Computed values

Formula & System & Theory & Remark & Quadrupole coupling C_Q of ¹⁷O [MHz] \\
\hline
amorphous InGaZnO4 with a low mass density of 4.75 g cm⁻³ & O atom (bonded to 2 In and 2 Zn; 2.62 Å from the defect) at an O vacancy (charge 0; the missing O was bonded to 2 In and 1 Ga; nearest metals Ga at 1.4 Å, In at 1.7 Å, In at 2.3 Å, Ga at 3.3 Å and Zn at 3.8 Å) & LAK on r2SCAN geometries & such values missed their lab check; a learned potential made the glass; the sign means little, as η is near 1 & -2.67 \\